Simulation summary

crystal; case; functional; result
clean Cu(111); reaction HfCp2Cl2 → Hf(C5H5)2Cl* + Cl* (HfCp2Cl2 = dichlorobis(cyclopentadienyl)hafnium), simulation cell cross-section 0.88 nm²; r2SCAN+rVV10; "dTS(Hf–Cl) of the bond cleaved in the reaction 3.32 Å; TS imaginary frequency (lower bound) 45 cm⁻¹"
clean Al(111); reaction HfCl4 → HfCl3* + Cl* (dissociative adsorption), periodic surface cell, 1.10 nm²; r2SCAN+rVV10; "d(Hf–Cl) at the TS (bond cleaved) 3.76 Å; lower limit of the transition-state imaginary frequency 15 cm⁻¹"